Relaxed structures from a DFT study of Be on C's site next to a vacancy of C in C (Fd-3m)

They can include metastable forms and reference structures, such as a clean host or a free molecule. Learned potentials proposed many of the starting structures, and made any amorphous part.

A periodic cell (BeC214, charge +1, net moment 1 μB), relaxed in HSE06:
215
Lattice="0 0 10.6793 0 -10.6793 0 10.6793 0 0" pbc="T T T"
C 0.446 -10.233 0.442
C 4.004 -10.234 0.444
C 7.565 -10.239 0.443
C 5.798 -8.466 0.438
C 9.342 -8.454 0.44
C 2.232 -8.445 0.44
C 4.064 -6.754 0.384
C 0.433 -6.667 0.425
C 7.564 -6.676 0.445
C 2.156 -4.891 0.413
C 9.34 -4.893 0.443
C 0.435 -3.11 0.441
C 7.559 -3.117 0.446
C 2.224 -1.337 0.446
C 5.78 -1.341 0.447
C 9.342 -1.334 0.443
C 5.777 -4.905 0.454
C 3.993 -3.133 0.456
C 3.115 -9.338 1.334
C 6.679 -9.35 1.335
C 10.235 -9.341 1.326
C 1.295 -7.574 1.261
C 4.902 -7.568 1.338
C 8.453 -7.565 1.332
C 6.673 -5.787 1.337
C 10.227 -5.784 1.329
C 1.329 -4.01 1.336
C 4.874 -4.032 1.348
C 8.451 -4.004 1.334
C 3.112 -2.231 1.337
C 6.67 -2.229 1.336
C 10.231 -2.222 1.335
C 1.336 -0.443 1.333
C 4.893 -0.447 1.335
C 8.455 -0.445 1.333
Be 2.736 -6.166 1.713
C 2.228 -10.228 2.221
C 5.787 -10.237 2.223
C 9.349 -10.23 2.223
C 7.568 -8.456 2.224
C 0.467 -8.425 2.213
C 4.009 -8.445 2.217
C 5.791 -6.676 2.23
C 9.344 -6.672 2.221
C 0.443 -4.898 2.215
C 7.564 -4.894 2.226
C 2.224 -3.121 2.225
C 5.782 -3.119 2.231
C 9.34 -3.111 2.222
C 0.446 -1.333 2.223
C 4.003 -1.337 2.225
C 7.564 -1.335 2.225
C 4.035 -4.892 2.292
C 1.347 -9.328 3.102
C 4.903 -9.349 3.12
C 8.459 -9.343 3.112
C 6.679 -7.566 3.116
C 10.239 -7.555 3.104
C 4.91 -5.788 3.135
C 8.453 -5.784 3.114
C 3.113 -4.01 3.12
C 6.676 -4.005 3.119
C 10.221 -3.994 3.125
C 1.335 -2.225 3.113
C 4.893 -2.227 3.116
C 8.454 -2.221 3.116
C 3.116 -0.443 3.113
C 6.676 -0.446 3.116
C 10.239 -0.439 3.112
C 3.188 -7.574 3.154
C 1.263 -5.702 3.186
C 0.451 -10.223 3.997
C 4.007 -10.233 4.003
C 7.568 -10.234 4.004
C 5.789 -8.455 4.007
C 9.351 -8.451 3.999
C 2.236 -8.425 3.982
C 0.46 -6.672 3.989
C 4.024 -6.667 4.016
C 7.568 -6.675 4.006
C 2.234 -4.898 4.006
C 5.801 -4.892 4.019
C 9.341 -4.892 4.005
C 0.443 -3.112 4.005
C 4.008 -3.11 4.014
C 7.566 -3.112 4.006
C 2.226 -1.333 4.003
C 5.785 -1.335 4.006
C 9.346 -1.33 4.003
C 3.123 -9.341 4.893
C 6.679 -9.346 4.895
C 10.239 -9.34 4.889
C 1.345 -7.555 4.889
C 4.909 -7.569 4.91
C 8.459 -7.564 4.892
C 3.12 -5.784 4.902
C 6.682 -5.785 4.902
C 10.227 -5.773 4.901
C 1.324 -3.994 4.907
C 4.898 -4.004 4.899
C 8.451 -4.001 4.898
C 3.114 -2.222 4.897
C 6.674 -2.224 4.896
C 10.233 -2.219 4.895
C 1.337 -0.439 4.889
C 4.896 -0.446 4.896
C 8.456 -0.443 4.894
C 2.226 -10.23 5.779
C 5.786 -10.235 5.784
C 9.347 -10.232 5.781
C 0.449 -8.451 5.777
C 4.009 -8.454 5.786
C 7.568 -8.455 5.783
C 2.228 -6.672 5.784
C 5.792 -6.674 5.792
C 9.346 -6.676 5.783
C 0.444 -4.892 5.787
C 4.006 -4.893 5.789
C 7.566 -4.894 5.789
C 2.227 -3.111 5.788
C 5.785 -3.114 5.789
C 9.344 -3.112 5.784
C 0.446 -1.33 5.782
C 4.005 -1.334 5.786
C 7.565 -1.334 5.785
C 1.336 -9.343 6.669
C 4.897 -9.348 6.676
C 8.456 -9.345 6.672
C 3.116 -7.565 6.675
C 6.679 -7.566 6.676
C 10.237 -7.564 6.67
C 1.335 -5.784 6.675
C 4.896 -5.785 6.678
C 8.454 -5.783 6.675
C 3.114 -4.004 6.677
C 6.673 -4.005 6.678
C 10.23 -4.001 6.677
C 1.332 -2.221 6.674
C 4.894 -2.226 6.678
C 8.453 -2.224 6.676
C 3.116 -0.445 6.673
C 6.675 -0.446 6.675
C 10.234 -0.443 6.672
C 0.445 -10.234 7.56
C 4.006 -10.239 7.563
C 7.565 -10.236 7.563
C 2.225 -8.456 7.561
C 5.788 -8.458 7.562
C 9.345 -8.455 7.56
C 0.443 -6.675 7.56
C 4.004 -6.676 7.564
C 7.565 -6.676 7.563
C 2.223 -4.894 7.564
C 5.782 -4.896 7.569
C 9.339 -4.894 7.562
C 0.443 -3.112 7.563
C 4.003 -3.117 7.569
C 7.562 -3.115 7.566
C 2.224 -1.335 7.564
C 5.784 -1.337 7.566
C 9.344 -1.334 7.563
C 3.114 -9.35 8.449
C 10.233 -9.346 8.449
C 1.333 -7.566 8.449
C 8.452 -7.566 8.449
C 10.226 -5.785 8.446
C 6.675 -9.348 8.454
C 4.895 -7.568 8.451
C 3.111 -5.787 8.455
C 6.673 -5.785 8.455
C 1.33 -4.005 8.452
C 4.889 -4.01 8.462
C 8.45 -4.005 8.455
C 3.113 -2.229 8.458
C 6.671 -2.228 8.457
C 10.232 -2.224 8.454
C 4.894 -0.45 8.456
C 1.333 -0.446 8.452
C 8.453 -0.446 8.453
C 2.226 -10.237 9.341
C 5.785 -10.24 9.343
C 9.344 -10.235 9.342
C 0.442 -8.455 9.339
C 4.011 -8.466 9.33
C 7.566 -8.458 9.34
C 2.219 -6.676 9.337
C 5.789 -6.683 9.339
C 9.337 -6.674 9.336
C 0.43 -4.892 9.327
C 7.559 -4.896 9.346
C 2.218 -3.119 9.346
C 5.779 -3.12 9.349
C 9.339 -3.114 9.343
C 0.443 -1.335 9.343
C 4.002 -1.341 9.348
C 7.562 -1.337 9.344
C 3.995 -4.905 9.351
C 1.329 -9.349 10.225
C 4.896 -9.348 10.232
C 8.452 -9.348 10.231
C 3.11 -7.568 10.226
C 6.677 -7.568 10.233
C 10.218 -7.569 10.219
C 1.314 -5.788 10.218
C 4.881 -5.792 10.247
C 8.45 -5.785 10.232
C 6.666 -4.01 10.239
C 10.229 -4.004 10.231
C 1.333 -2.227 10.235
C 4.887 -2.236 10.241
C 8.45 -2.226 10.234
C 6.672 -0.45 10.235
C 3.114 -0.447 10.235
C 10.233 -0.446 10.232
C 3.101 -4.032 10.254

A periodic cell (BeC214, charge -1, net moment 1 μB), relaxed in HSE06:
215
Lattice="0 0 10.6793 0 -10.6793 0 10.6793 0 0" pbc="T T T"
C 0.446 -10.232 0.442
C 4.004 -10.236 0.446
C 7.566 -10.239 0.445
C 5.797 -8.471 0.449
C 9.344 -8.453 0.441
C 2.232 -8.447 0.439
C 4.025 -6.75 0.445
C 0.439 -6.664 0.429
C 7.562 -6.677 0.446
C 2.14 -4.879 0.429
C 9.338 -4.892 0.442
C 0.423 -3.097 0.445
C 7.556 -3.118 0.447
C 2.222 -1.337 0.445
C 5.779 -1.343 0.448
C 9.337 -1.33 0.444
C 5.767 -4.908 0.458
C 3.988 -3.136 0.457
C 6.683 -9.354 1.335
C 3.119 -9.341 1.336
C 10.24 -9.338 1.329
C 1.311 -7.565 1.267
C 4.906 -7.586 1.334
C 8.455 -7.564 1.334
C 6.669 -5.79 1.339
C 10.23 -5.779 1.329
C 1.305 -3.987 1.316
C 8.448 -4.004 1.335
C 3.109 -2.232 1.338
C 6.669 -2.23 1.338
C 10.222 -2.213 1.331
C 4.894 -0.45 1.337
C 1.336 -0.443 1.334
C 8.454 -0.443 1.333
C 4.871 -4.032 1.356
Be 2.812 -6.011 1.56
C 2.229 -10.229 2.222
C 5.793 -10.245 2.226
C 9.35 -10.229 2.223
C 4.023 -8.465 2.23
C 7.569 -8.457 2.225
C 0.472 -8.423 2.211
C 5.785 -6.68 2.23
C 9.347 -6.67 2.22
C 0.439 -4.88 2.214
C 7.562 -4.896 2.226
C 2.218 -3.12 2.222
C 5.779 -3.122 2.229
C 9.337 -3.108 2.223
C 0.443 -1.331 2.223
C 4.002 -1.339 2.226
C 7.564 -1.336 2.226
C 4.025 -4.895 2.3
C 4.91 -9.36 3.117
C 1.349 -9.329 3.105
C 8.461 -9.342 3.113
C 6.678 -7.567 3.116
C 10.247 -7.553 3.103
C 4.906 -5.785 3.135
C 8.455 -5.784 3.114
C 1.311 -5.717 3.115
C 3.118 -4.002 3.128
C 6.674 -4.008 3.12
C 10.223 -3.995 3.113
C 1.335 -2.224 3.112
C 4.893 -2.227 3.119
C 8.452 -2.222 3.115
C 3.116 -0.445 3.114
C 6.679 -0.45 3.116
C 10.238 -0.439 3.112
C 3.21 -7.62 3.169
C 0.452 -10.224 3.997
C 4.01 -10.239 4.006
C 7.57 -10.235 4.004
C 5.792 -8.459 4.008
C 2.246 -8.442 3.991
C 9.355 -8.448 3.998
C 0.472 -6.662 3.973
C 4.023 -6.68 4.014
C 7.569 -6.675 4.006
C 2.232 -4.889 3.996
C 5.797 -4.899 4.02
C 9.344 -4.891 4.002
C 0.444 -3.112 4.003
C 4.002 -3.106 4.016
C 7.564 -3.115 4.006
C 2.225 -1.333 4.004
C 5.786 -1.337 4.007
C 9.346 -1.331 4.003
C 3.121 -9.349 4.898
C 6.681 -9.347 4.896
C 10.241 -9.339 4.888
C 1.349 -7.555 4.878
C 4.91 -7.567 4.91
C 8.461 -7.563 4.891
C 3.119 -5.787 4.89
C 6.683 -5.785 4.904
C 10.239 -5.779 4.887
C 1.334 -3.999 4.899
C 4.896 -4.005 4.9
C 8.453 -4.004 4.896
C 3.115 -2.22 4.901
C 6.674 -2.227 4.897
C 10.234 -2.222 4.893
C 1.337 -0.44 4.891
C 4.897 -0.449 4.898
C 8.457 -0.444 4.894
C 2.228 -10.235 5.784
C 5.787 -10.237 5.786
C 9.348 -10.232 5.781
C 4.01 -8.457 5.789
C 7.57 -8.455 5.784
C 0.452 -8.448 5.773
C 2.229 -6.672 5.779
C 5.793 -6.677 5.794
C 9.349 -6.673 5.778
C 0.446 -4.892 5.782
C 4.004 -4.897 5.786
C 7.566 -4.896 5.789
C 2.225 -3.112 5.788
C 5.783 -3.117 5.79
C 9.344 -3.113 5.783
C 0.445 -1.331 5.782
C 4.005 -1.336 5.79
C 7.565 -1.335 5.785
C 1.337 -9.341 6.669
C 4.897 -9.349 6.678
C 8.457 -9.345 6.673
C 3.116 -7.565 6.674
C 6.679 -7.567 6.678
C 10.238 -7.563 6.668
C 1.336 -5.784 6.672
C 4.894 -5.787 6.679
C 8.454 -5.784 6.672
C 3.113 -4.007 6.677
C 6.671 -4.007 6.68
C 10.231 -4.003 6.672
C 1.333 -2.222 6.674
C 4.893 -2.229 6.68
C 8.452 -2.225 6.675
C 3.115 -0.447 6.676
C 6.675 -0.448 6.676
C 10.235 -0.443 6.672
C 0.445 -10.232 7.56
C 4.005 -10.24 7.564
C 7.565 -10.236 7.564
C 2.225 -8.455 7.562
C 5.786 -8.457 7.566
C 9.346 -8.454 7.56
C 0.443 -6.674 7.56
C 4.002 -6.676 7.568
C 7.564 -6.676 7.565
C 2.222 -4.896 7.566
C 5.779 -4.898 7.572
C 9.337 -4.895 7.559
C 0.442 -3.113 7.562
C 4.001 -3.12 7.571
C 7.56 -3.116 7.567
C 2.224 -1.336 7.565
C 5.782 -1.339 7.568
C 9.343 -1.334 7.563
C 3.115 -9.352 8.449
C 10.222 -5.782 8.442
C 6.674 -9.348 8.456
C 10.234 -9.344 8.45
C 1.335 -7.563 8.453
C 4.893 -7.569 8.456
C 8.452 -7.566 8.451
C 3.109 -5.788 8.461
C 6.669 -5.789 8.459
C 1.327 -4.004 8.451
C 4.884 -4.014 8.468
C 8.447 -4.006 8.454
C 3.108 -2.228 8.457
C 6.669 -2.23 8.459
C 10.23 -2.224 8.453
C 4.893 -0.451 8.458
C 1.333 -0.445 8.451
C 8.452 -0.446 8.454
C 2.225 -10.238 9.341
C 5.783 -10.24 9.346
C 9.344 -10.234 9.342
C 0.444 -8.453 9.341
C 4.002 -8.466 9.335
C 7.564 -8.457 9.343
C 2.218 -6.673 9.349
C 9.337 -6.674 9.337
C 0.423 -4.895 9.326
C 7.556 -4.897 9.347
C 2.219 -3.117 9.346
C 9.336 -3.114 9.343
C 0.442 -1.333 9.342
C 4.001 -1.343 9.349
C 7.56 -1.338 9.345
C 5.779 -6.68 9.35
C 3.988 -4.907 9.365
C 5.776 -3.123 9.351
C 4.896 -9.35 10.234
C 1.334 -9.349 10.228
C 8.454 -9.347 10.233
C 3.118 -7.579 10.231
C 6.674 -7.57 10.236
C 10.224 -7.564 10.223
C 1.305 -5.767 10.216
C 8.448 -5.785 10.233
C 6.661 -4.013 10.242
C 10.223 -4 10.229
C 1.327 -2.222 10.233
C 4.884 -2.239 10.243
C 8.447 -2.226 10.234
C 6.671 -0.451 10.236
C 3.113 -0.448 10.236
C 10.231 -0.443 10.232
C 4.871 -5.806 10.261
C 3.084 -4.025 10.254

A periodic cell (BeC214, charge -2, net moment 2 μB), relaxed in HSE06:
215
Lattice="0 0 10.6793 0 -10.6793 0 10.6793 0 0" pbc="T T T"
C 0.445 -10.235 0.44
C 4.004 -10.237 0.444
C 7.567 -10.241 0.444
C 2.225 -8.457 0.431
C 5.799 -8.472 0.448
C 9.344 -8.454 0.44
C 4.02 -6.755 0.428
C 0.443 -6.675 0.431
C 7.562 -6.677 0.445
C 2.145 -4.88 0.429
C 9.342 -4.895 0.444
C 0.427 -3.101 0.448
C 7.557 -3.119 0.447
C 2.223 -1.338 0.445
C 5.78 -1.343 0.447
C 9.338 -1.332 0.444
C 5.764 -4.909 0.458
C 3.991 -3.136 0.458
C 6.684 -9.356 1.332
C 3.117 -9.341 1.332
C 10.236 -9.343 1.331
C 1.304 -7.596 1.257
C 4.906 -7.588 1.321
C 8.456 -7.564 1.333
C 6.667 -5.789 1.338
C 10.238 -5.783 1.332
C 1.312 -3.993 1.321
C 8.45 -4.006 1.335
C 3.11 -2.232 1.338
C 6.672 -2.228 1.34
C 10.224 -2.215 1.332
C 1.336 -0.444 1.333
C 4.894 -0.45 1.335
C 8.454 -0.446 1.333
C 4.874 -4.025 1.362
Be 2.939 -5.96 1.509
C 2.229 -10.229 2.22
C 5.792 -10.242 2.225
C 9.347 -10.232 2.221
C 4.018 -8.457 2.224
C 7.568 -8.456 2.223
C 0.466 -8.433 2.205
C 5.78 -6.677 2.226
C 9.35 -6.671 2.22
C 0.443 -4.882 2.224
C 7.562 -4.896 2.226
C 2.223 -3.12 2.226
C 5.782 -3.118 2.227
C 9.337 -3.108 2.225
C 0.444 -1.332 2.223
C 4.003 -1.338 2.226
C 7.564 -1.335 2.225
C 4.02 -4.88 2.304
C 4.906 -9.355 3.112
C 1.347 -9.328 3.102
C 8.461 -9.341 3.112
C 3.192 -7.596 3.145
C 6.676 -7.564 3.113
C 10.251 -7.553 3.102
C 4.906 -5.772 3.137
C 8.456 -5.784 3.113
C 1.304 -5.708 3.145
C 3.128 -3.993 3.137
C 6.675 -4.006 3.12
C 10.224 -3.994 3.111
C 1.336 -2.224 3.113
C 4.894 -2.224 3.12
C 8.452 -2.221 3.115
C 3.116 -0.444 3.113
C 6.679 -0.448 3.115
C 10.238 -0.439 3.112
C 0.452 -10.223 3.996
C 4.009 -10.235 4.003
C 7.569 -10.233 4.003
C 5.789 -8.456 4.005
C 2.244 -8.433 3.982
C 9.356 -8.447 3.996
C 0.466 -6.656 3.982
C 4.018 -6.675 4.006
C 7.568 -6.674 4.005
C 2.225 -4.882 4.006
C 5.799 -4.899 4.021
C 9.344 -4.891 4.003
C 0.444 -3.11 4.005
C 4 -3.101 4.021
C 7.565 -3.114 4.006
C 2.225 -1.332 4.005
C 5.786 -1.335 4.006
C 9.346 -1.331 4.003
C 3.118 -9.343 4.892
C 6.679 -9.344 4.893
C 10.241 -9.338 4.887
C 1.347 -7.553 4.877
C 4.906 -7.562 4.904
C 8.461 -7.563 4.89
C 3.117 -5.783 4.89
C 6.684 -5.783 4.905
C 10.236 -5.782 4.892
C 1.337 -3.994 4.904
C 4.897 -4.003 4.902
C 8.454 -4.003 4.896
C 3.117 -2.215 4.905
C 6.674 -2.225 4.897
C 10.235 -2.221 4.893
C 1.337 -0.439 4.89
C 4.896 -0.446 4.896
C 8.457 -0.443 4.893
C 2.228 -10.232 5.781
C 5.787 -10.235 5.784
C 9.348 -10.231 5.78
C 4.009 -8.454 5.784
C 7.569 -8.454 5.782
C 0.452 -8.447 5.772
C 2.229 -6.671 5.778
C 5.792 -6.676 5.791
C 9.347 -6.672 5.781
C 0.445 -4.891 5.784
C 4.004 -4.895 5.786
C 7.567 -4.895 5.79
C 2.224 -3.108 5.791
C 5.784 -3.116 5.79
C 9.344 -3.113 5.784
C 0.446 -1.331 5.782
C 4.004 -1.332 5.79
C 7.565 -1.335 5.785
C 1.337 -9.341 6.667
C 4.896 -9.347 6.674
C 8.457 -9.344 6.671
C 3.116 -7.564 6.672
C 6.679 -7.566 6.676
C 10.238 -7.563 6.667
C 1.336 -5.784 6.672
C 4.894 -5.786 6.678
C 8.454 -5.784 6.674
C 3.113 -4.006 6.678
C 6.672 -4.006 6.68
C 10.232 -4.003 6.674
C 1.334 -2.221 6.676
C 4.893 -2.227 6.68
C 8.453 -2.225 6.675
C 3.115 -0.446 6.674
C 6.675 -0.447 6.675
C 10.235 -0.443 6.671
C 0.446 -10.233 7.559
C 4.004 -10.241 7.561
C 7.565 -10.236 7.563
C 2.225 -8.456 7.56
C 5.786 -8.457 7.563
C 9.346 -8.454 7.559
C 0.444 -6.674 7.56
C 4.003 -6.677 7.566
C 7.564 -6.676 7.564
C 2.223 -4.896 7.566
C 5.78 -4.898 7.571
C 9.338 -4.895 7.561
C 0.443 -3.114 7.563
C 4.002 -3.119 7.571
C 7.561 -3.117 7.567
C 2.224 -1.335 7.564
C 5.783 -1.339 7.567
C 9.343 -1.335 7.563
C 3.117 -9.356 8.444
C 10.235 -9.344 8.449
C 8.452 -7.566 8.45
C 10.224 -5.783 8.444
C 1.334 -0.448 8.45
C 6.674 -9.348 8.454
C 1.336 -7.564 8.452
C 4.894 -7.571 8.453
C 3.11 -5.789 8.461
C 6.672 -5.79 8.456
C 1.329 -4.006 8.453
C 4.885 -4.015 8.467
C 8.448 -4.006 8.456
C 3.109 -2.228 8.456
C 6.67 -2.23 8.458
C 10.231 -2.225 8.454
C 4.893 -0.451 8.456
C 8.453 -0.447 8.454
C 2.224 -10.242 9.336
C 5.784 -10.241 9.344
C 9.344 -10.235 9.341
C 0.444 -8.456 9.339
C 4 -8.472 9.329
C 7.565 -8.457 9.342
C 2.223 -6.677 9.348
C 5.782 -6.678 9.346
C 9.337 -6.676 9.336
C 0.427 -4.899 9.329
C 7.557 -4.898 9.348
C 2.222 -3.118 9.346
C 9.338 -3.116 9.344
C 0.443 -1.335 9.342
C 4.002 -1.343 9.348
C 7.561 -1.339 9.345
C 3.991 -4.909 9.364
C 5.777 -3.123 9.352
C 1.337 -9.355 10.222
C 4.897 -9.353 10.231
C 8.454 -9.347 10.232
C 3.128 -7.588 10.222
C 6.675 -7.571 10.234
C 10.224 -7.562 10.222
C 1.312 -5.772 10.222
C 8.45 -5.786 10.234
C 6.661 -4.015 10.243
C 10.226 -4.003 10.231
C 1.329 -2.224 10.234
C 4.885 -2.239 10.243
C 8.448 -2.227 10.235
C 6.672 -0.451 10.235
C 3.113 -0.45 10.234
C 10.232 -0.446 10.232
C 4.874 -5.813 10.254
C 3.086 -4.025 10.254

A periodic cell (BeC214, charge -2, net moment 2 μB), relaxed in HSE06:
215
Lattice="0 0 10.6793 0 -10.6793 0 10.6793 0 0" pbc="T T T"
C 0.445 -10.235 0.44
C 4.004 -10.237 0.445
C 7.567 -10.241 0.445
C 2.225 -8.457 0.431
C 5.799 -8.472 0.449
C 9.344 -8.454 0.44
C 4.02 -6.755 0.429
C 0.443 -6.675 0.431
C 7.562 -6.677 0.446
C 2.145 -4.879 0.429
C 9.342 -4.895 0.445
C 0.427 -3.101 0.449
C 7.557 -3.119 0.447
C 2.223 -1.338 0.446
C 5.78 -1.343 0.447
C 9.338 -1.332 0.445
C 5.764 -4.909 0.458
C 3.991 -3.136 0.458
C 6.684 -9.355 1.332
C 3.117 -9.341 1.332
C 10.236 -9.343 1.331
C 1.304 -7.595 1.257
C 4.906 -7.588 1.321
C 8.456 -7.564 1.333
C 6.667 -5.789 1.339
C 10.238 -5.783 1.332
C 1.312 -3.993 1.321
C 8.45 -4.005 1.336
C 3.11 -2.232 1.339
C 6.672 -2.228 1.34
C 10.224 -2.215 1.332
C 1.336 -0.444 1.333
C 4.894 -0.45 1.336
C 8.454 -0.445 1.334
C 4.874 -4.025 1.363
Be 2.939 -5.96 1.51
C 2.229 -10.229 2.22
C 5.792 -10.242 2.225
C 9.347 -10.232 2.221
C 4.018 -8.457 2.224
C 7.568 -8.456 2.224
C 0.466 -8.433 2.205
C 5.78 -6.677 2.226
C 9.35 -6.671 2.22
C 0.443 -4.882 2.224
C 7.562 -4.896 2.226
C 2.223 -3.12 2.226
C 5.782 -3.118 2.227
C 9.337 -3.108 2.225
C 0.444 -1.331 2.224
C 4.003 -1.338 2.226
C 7.565 -1.335 2.225
C 4.02 -4.879 2.304
C 4.906 -9.355 3.112
C 1.347 -9.328 3.102
C 8.461 -9.341 3.112
C 3.192 -7.595 3.145
C 6.676 -7.564 3.113
C 10.251 -7.553 3.102
C 4.906 -5.772 3.137
C 8.456 -5.784 3.113
C 1.304 -5.708 3.145
C 3.128 -3.993 3.137
C 6.675 -4.006 3.12
C 10.224 -3.994 3.112
C 1.336 -2.224 3.113
C 4.894 -2.224 3.12
C 8.452 -2.221 3.115
C 3.116 -0.444 3.113
C 6.679 -0.447 3.115
C 10.238 -0.439 3.112
C 0.452 -10.223 3.997
C 4.009 -10.235 4.004
C 7.569 -10.233 4.003
C 5.789 -8.456 4.005
C 2.244 -8.433 3.983
C 9.356 -8.447 3.997
C 0.466 -6.655 3.983
C 4.018 -6.675 4.006
C 7.568 -6.674 4.005
C 2.225 -4.882 4.006
C 5.799 -4.899 4.022
C 9.344 -4.891 4.004
C 0.444 -3.11 4.005
C 4 -3.101 4.022
C 7.565 -3.114 4.006
C 2.225 -1.331 4.005
C 5.786 -1.335 4.006
C 9.346 -1.331 4.003
C 3.118 -9.343 4.892
C 6.679 -9.344 4.894
C 10.241 -9.338 4.888
C 1.347 -7.553 4.878
C 4.906 -7.562 4.904
C 8.461 -7.563 4.89
C 3.117 -5.783 4.89
C 6.684 -5.783 4.905
C 10.236 -5.781 4.892
C 1.337 -3.994 4.904
C 4.897 -4.003 4.902
C 8.454 -4.003 4.896
C 3.117 -2.215 4.905
C 6.674 -2.225 4.897
C 10.235 -2.221 4.894
C 1.337 -0.439 4.89
C 4.896 -0.445 4.896
C 8.457 -0.443 4.893
C 2.228 -10.232 5.781
C 5.787 -10.235 5.784
C 9.348 -10.231 5.78
C 4.009 -8.454 5.785
C 7.569 -8.454 5.782
C 0.452 -8.447 5.773
C 2.229 -6.671 5.778
C 5.792 -6.676 5.792
C 9.347 -6.672 5.781
C 0.445 -4.891 5.785
C 4.004 -4.895 5.786
C 7.567 -4.895 5.79
C 2.224 -3.108 5.792
C 5.784 -3.116 5.79
C 9.344 -3.113 5.784
C 0.446 -1.331 5.782
C 4.004 -1.332 5.79
C 7.565 -1.335 5.785
C 1.337 -9.341 6.668
C 4.896 -9.347 6.674
C 8.457 -9.344 6.671
C 3.116 -7.564 6.672
C 6.679 -7.566 6.676
C 10.238 -7.563 6.668
C 1.336 -5.784 6.672
C 4.894 -5.786 6.678
C 8.454 -5.784 6.674
C 3.113 -4.005 6.678
C 6.672 -4.006 6.68
C 10.232 -4.003 6.674
C 1.334 -2.221 6.676
C 4.893 -2.227 6.68
C 8.453 -2.225 6.675
C 3.115 -0.445 6.674
C 6.675 -0.447 6.675
C 10.235 -0.443 6.671
C 0.446 -10.233 7.559
C 4.004 -10.241 7.561
C 7.565 -10.236 7.563
C 2.225 -8.456 7.56
C 5.786 -8.457 7.564
C 9.346 -8.454 7.559
C 0.444 -6.674 7.56
C 4.003 -6.677 7.567
C 7.565 -6.676 7.564
C 2.223 -4.896 7.567
C 5.78 -4.898 7.571
C 9.338 -4.895 7.561
C 0.443 -3.114 7.564
C 4.002 -3.119 7.571
C 7.561 -3.117 7.567
C 2.224 -1.335 7.564
C 5.783 -1.339 7.567
C 9.343 -1.335 7.563
C 3.117 -9.355 8.444
C 10.235 -9.344 8.45
C 8.452 -7.566 8.45
C 10.224 -5.783 8.444
C 1.334 -0.447 8.45
C 6.674 -9.348 8.454
C 1.336 -7.564 8.453
C 4.894 -7.571 8.453
C 3.11 -5.789 8.461
C 6.672 -5.79 8.457
C 1.329 -4.006 8.453
C 4.885 -4.014 8.467
C 8.448 -4.006 8.456
C 3.109 -2.228 8.457
C 6.67 -2.23 8.459
C 10.231 -2.225 8.454
C 4.893 -0.451 8.456
C 8.453 -0.447 8.454
C 2.224 -10.242 9.336
C 5.784 -10.241 9.344
C 9.344 -10.235 9.342
C 0.444 -8.456 9.339
C 4 -8.472 9.329
C 7.565 -8.457 9.342
C 2.223 -6.677 9.349
C 5.782 -6.678 9.346
C 9.337 -6.676 9.336
C 0.427 -4.899 9.329
C 7.557 -4.898 9.348
C 2.222 -3.118 9.346
C 9.338 -3.116 9.344
C 0.443 -1.335 9.342
C 4.002 -1.343 9.348
C 7.561 -1.339 9.345
C 3.991 -4.909 9.364
C 5.777 -3.123 9.352
C 1.337 -9.355 10.223
C 4.897 -9.352 10.232
C 8.454 -9.347 10.232
C 3.128 -7.588 10.222
C 6.675 -7.571 10.234
C 10.224 -7.562 10.223
C 1.312 -5.772 10.222
C 8.45 -5.786 10.234
C 6.661 -4.014 10.243
C 10.227 -4.003 10.232
C 1.329 -2.224 10.234
C 4.885 -2.238 10.243
C 8.448 -2.227 10.235
C 6.672 -0.451 10.235
C 3.113 -0.45 10.234
C 10.232 -0.445 10.232
C 4.874 -5.813 10.254
C 3.086 -4.025 10.254
